compound	space group	functional	result
tetragonal Nb₂LaGe₂	I4/mmm	DFT-r2SCAN	plasma frequency 3.59 eV; rms Fermi velocity 5.66 ×10⁵ m/s; resistivity times mean free path 23.1 ×10⁻¹⁶ Ω m²; lowest plasma frequency 1.92 eV; highest plasma frequency 4.17 eV; resistivity times mean free path along best axis 17.6 ×10⁻¹⁶ Ω m²
tetragonal AuNi₂Mo	P4/mmm	DFT-r2SCAN	plasma frequency 5.92 eV; rms Fermi velocity 5.47 ×10⁵ m/s; resistivity times mean free path 8.31 ×10⁻¹⁶ Ω m²; lowest plasma frequency 5.32 eV; highest plasma frequency 6.20 eV; resistivity times mean free path along best axis 7.60 ×10⁻¹⁶ Ω m²
monoclinic PdTa₂Se₇	C2/m	r²SCAN+rVV10	plasma frequency 0.79 eV; rms Fermi velocity 2.22 ×10⁵ m/s; resistivity times mean free path 192 ×10⁻¹⁶ Ω m²; lowest plasma frequency 0.44 eV; highest plasma frequency 1.04 eV; resistivity times mean free path along best axis 114 ×10⁻¹⁶ Ω m²
orthorhombic Ga₃Pt₂Mg₃	Cmcm	DFT-r2SCAN	plasma frequency 5.22 eV; rms Fermi velocity 7.34 ×10⁵ m/s; resistivity times mean free path 14.0 ×10⁻¹⁶ Ω m²; lowest plasma frequency 4.02 eV; highest plasma frequency 6.16 eV; resistivity times mean free path along best axis 10.5 ×10⁻¹⁶ Ω m²
monoclinic Mg₃Si₂	C2/c	DFT-r2SCAN	plasma frequency 3.43 eV; rms Fermi velocity 6.16 ×10⁵ m/s; resistivity times mean free path 27.4 ×10⁻¹⁶ Ω m²; lowest plasma frequency 2.62 eV; highest plasma frequency 3.79 eV; resistivity times mean free path along best axis 23.4 ×10⁻¹⁶ Ω m²
orthorhombic BiMg₅	Pmmn	DFT-r2SCAN	plasma frequency 5.36 eV; rms Fermi velocity 8.16 ×10⁵ m/s; resistivity times mean free path 14.6 ×10⁻¹⁶ Ω m²; lowest plasma frequency 4.92 eV; highest plasma frequency 5.78 eV; resistivity times mean free path along best axis 12.4 ×10⁻¹⁶ Ω m²
cubic Ga₄Re	Im3̄m	DFT-r2SCAN	plasma frequency 4.10 eV; rms Fermi velocity 5.87 ×10⁵ m/s; resistivity times mean free path 18.2 ×10⁻¹⁶ Ω m²
cubic Mg₂₄Dy₅	I4̄3m	DFT-r2SCAN	plasma frequency 2.67 eV; rms Fermi velocity 3.28 ×10⁵ m/s; resistivity times mean free path 26.3 ×10⁻¹⁶ Ω m²
orthorhombic AuAgZr	Imm2	DFT-r2SCAN	plasma frequency 4.14 eV; rms Fermi velocity 4.96 ×10⁵ m/s; resistivity times mean free path 14.8 ×10⁻¹⁶ Ω m²; lowest plasma frequency 3.15 eV; highest plasma frequency 5.24 eV; resistivity times mean free path along best axis 9.60 ×10⁻¹⁶ Ω m²
Y4NiTeSe2	P2/m	r²SCAN+rVV10	plasma frequency 2.57 eV; rms Fermi velocity 3.30 ×10⁵ m/s; resistivity times mean free path 26.3 ×10⁻¹⁶ Ω m²; lowest plasma frequency 2.27 eV; highest plasma frequency 2.85 eV; resistivity times mean free path along best axis 22.0 ×10⁻¹⁶ Ω m²
orthorhombic InSc₂B₂	Cmmm	DFT-r2SCAN	plasma frequency 4.15 eV; rms Fermi velocity 5.27 ×10⁵ m/s; resistivity times mean free path 16.6 ×10⁻¹⁶ Ω m²; lowest plasma frequency 3.41 eV; highest plasma frequency 5.04 eV; resistivity times mean free path along best axis 11.5 ×10⁻¹⁶ Ω m²
monoclinic GaPd₂Sc₂	C2/c	DFT-r2SCAN	plasma frequency 2.53 eV; rms Fermi velocity 2.70 ×10⁵ m/s; resistivity times mean free path 22.9 ×10⁻¹⁶ Ω m²; lowest plasma frequency 2.27 eV; highest plasma frequency 2.80 eV; resistivity times mean free path along best axis 20.6 ×10⁻¹⁶ Ω m²
tetragonal AlGa₅Y₂	I4/mmm	DFT-r2SCAN	plasma frequency 6.52 eV; rms Fermi velocity 8.59 ×10⁵ m/s; resistivity times mean free path 10.7 ×10⁻¹⁶ Ω m²; lowest plasma frequency 6.49 eV; highest plasma frequency 6.57 eV; resistivity times mean free path along best axis 10.7 ×10⁻¹⁶ Ω m²
orthorhombic SnNi₂La	Pnma	DFT-r2SCAN	plasma frequency 2.11 eV; rms Fermi velocity 2.88 ×10⁵ m/s; resistivity times mean free path 34.1 ×10⁻¹⁶ Ω m²; lowest plasma frequency 1.70 eV; highest plasma frequency 2.70 eV; resistivity times mean free path along best axis 20.7 ×10⁻¹⁶ Ω m²
A-site-ordered perovskite Fe₄Cu₃CaO₁₂	Im3̄	r²SCAN+U	plasma frequency 0.99 eV; rms Fermi velocity 2.09 ×10⁵ m/s; resistivity times mean free path 109 ×10⁻¹⁶ Ω m²; spin polarisation of current 100 %
tetragonal Al₂ZnAu₇	I4/mmm	DFT-r2SCAN	plasma frequency 7.29 eV; rms Fermi velocity 11.2 ×10⁵ m/s; resistivity times mean free path 10.6 ×10⁻¹⁶ Ω m²; lowest plasma frequency 6.71 eV; highest plasma frequency 7.57 eV; resistivity times mean free path along best axis 9.95 ×10⁻¹⁶ Ω m²